DFT results

According to r2SCAN, rhombohedral Ti8NbC (space group R-3m, no. 166) has a density ρ of 4.96 g/cm3, a signed distance to the hull of all other phases (positive above) of 71 meV per atom, an E_coh per atom of 5.31 eV per atom and a DOS(EF) of 1.00 per eV per atom.

According to r2SCAN, tetragonal Rb8Fe2Au7As2 (space group I4/mmm, no. 139) has a largest atom-resolved magnetic moment of 2.91 μ_B, a magnetic polarization J of 0.00 T, a magnitude of the spin polarisation of the Fermi-level density of states of 0.0 % and a ferromagnetic stabilization energy relative to the lowest competing magnetic order of -364 meV per magnetic atom.

At the r2SCAN level, tetragonal SiO2 (space group I-42d, no. 122) shows a density ρ of 2.99 g/cm3, a signed distance to the hull of all other phases (positive above) of 94 meV per atom and an E_coh per atom of 6.38 eV per atom. In the lab, SiO2 (quartz, P3121) shows a cohesive energy of 1851 kJ/mol (0 K). In the lab, SiO2 (α-tridymite) shows a density of 2.26 g/cm³.

According to r2SCAN, arsenopyrite-type FeAsSe has a density ρ of 7.40 g/cm3 and an E_coh per atom of 3.56 eV per atom. As measured, it has a density of 7.24 g/cm³ (arsenopyrite type, 298 K, X-ray density).

At the r2SCAN level, tetragonal ordered Sr0.5Ca0.5CrP (space group P4mm, no. 99) shows a ΔEf of -0.81 eV per atom.

According to HSE06, NdMnReO6 (space group P21) (remark: 4f levels left out) has a Heyd–Scuseria–Ernzerhof (HSE06) energy gap Eg of 2.34 eV.

According to the learned potential PET-OMATPES, at its own relaxed structure and not DFT's, MgNi2H5 (space group Cmmm) has a MLIP-relaxed volume of 6.97 Å3/atom, a MLIP formation energy (MLIP-relaxed structures) of -0.146 eV per atom and a machine-learned force field energy above the hull of competing phases at MLFF-optimised geometries of 3 meV per atom.

At the PBE level, Li4YAl8 (space group I4/mmm) shows a density ρ of 2.54 g/cm3, a signed distance to the hull of all other phases (positive above) of 41 meV per atom, an E_coh per atom of 3.14 eV per atom and a DOS(EF) of 0.31 per eV per atom.

According to r2SCAN, Cs2Be2O3 (space group P6/mmm) has a computed Eg^dir of 1.95 eV.

At the r2SCAN+rVV10 level, monoclinic C2SCl4 (space group C2, no. 5) shows a magnetic moment of 0.00 μ_B/atom.

At the r2SCAN+rVV10 level, orthorhombic NpTeSe (space group Immm, no. 71) shows a ΔEf of -1.49 eV per atom.

At the r2SCAN level, MnRhBe2 (space group Fm-3m) shows a largest atom-resolved magnetic moment of 3.31 μ_B, a magnetic polarization J of 0.92 T, a magnitude of the spin polarisation of the Fermi-level density of states of 48 % and a ferromagnetic stabilization energy relative to the lowest competing magnetic order of 49.3 meV per magnetic atom.